{"compound": "near-interface O vacancy in Al₂O₃/Al₀.₂₅Ga₀.₇₅N(0001)", "system": "3.9 Å deep in a-Al₂O₃ on N-face Al₀.₂₅Ga₀.₇₅N (0001̄), interface 2, 4 Al neighbours", "method": "TASK", "remark": "one site in one model; the glass itself may hold the carrier; a lower structure may be missing; the same calculation in HSE06 missed its lab check", "thermodynamic charge-state transition energy (+2/0) from the valence band top of Al₀.₂₅Ga₀.₇₅N [eV]": 3.66}